We ran RPBE//rev-vdW-DF2 on the reaction Ru(EtCp)(dmpd)* + O* → Ru(CH3C(CH)CHC(CH2)CH3)(EtCp)* + OH* on Ru(0001) precovered with 7.5 O per nm² (1.59 nm² cell, dmpd: 2,4-dimethylpentadienyl) and found that its activation energy E_a (reference: reactants adsorbed separately) is 1.06 eV.

When the reaction MoO2(acac)2* + H* → MoO2(acac)* + Hacac* on Mo(110) (Hacac: acetylacetone (enol), acac: acetylacetonate) is calculated with optB88-vdW//rev-vdW-DF2 (remark: the same calculation in rev-vdW-DF2 missed its lab check; the saddle is only one stage's, and another may be higher; DFT didn't follow the whole path), the activation energy E_a (reference: reactants adsorbed separately) is 1.80 eV.